Sr2La2O5 in Cmce; r²SCAN; energy of the self-trapped hole level above the valence band maximum 1.43 eV; self-trapping energy of the hole polaron 0.42 eV; depth of the self-trapped hole level on O 1.43 eV